First-principles data

HISS gives a substitutional nitrogen impurity (N_O) in low-density (5.53 g cm⁻³) amorphous InGaZnO4 (O site originally coordinated by Zn (1.96 Å) and two In (2.05 and 2.07 Å)) (remark: a learned potential made the glass; not checked against measurements, and a related check on crystals missed; one site in one model) an O vacancy filling energy relative to ½N2 (q = 0 empty, q = -1 filled, EF at the CBM, negative if exothermic) of 0.00 eV and an O vacancy filling energy relative to ½N2 (q = +2 empty, q = -1 filled, EF at the CBM, negative if exothermic) of -1.64 eV.